Computed values

VPd3Au2 (Cmmm, orthorhombic), constrained to the TiPd3Au2 lattice
functional: BEEF-vdW
D(E) averaged from about 0.2 eV below to about 0.2 eV above E_F: 0.955 states/eV per atom
spin polarization near E_F: 59.13 %
maximum spin magnetic moment on a single atom: 1.875 μ_B

CuBiW2O8 (P1, triclinic), biaxially strained by +0.5% in the (001) plane
functional: PBEsol
strain energy: 0.367 meV per atom
average in-plane stress (tensile positive): 0.889 GPa